Simulation summary

Within DFT (r2SCAN), cleavage through a sheet of Te on Rh sites in the (111) plane of Rh (elemental rhodium) in #225 (Te areal density 4.0 nm⁻², i.e. 1 per 4 in-plane primitive cells, uncharged cell, interlayer spacing 2.19 Å at the cut) (remark: this method missed its lab check) is found to have a segregation energy per Te atom from the bulk to the relaxed fracture surface (negative for an embrittler) of -2.00 eV and a relative change in relaxed cleavage energy compared with the pristine crystal of -28.2 %.